{"formula": "NaIn2GaF6", "sg": "Fm-3m", "case": "Al substituting for Ga, 1 out of 4", "xc": "DFT-PBEsol", "substitution energy [eV]": -3.52}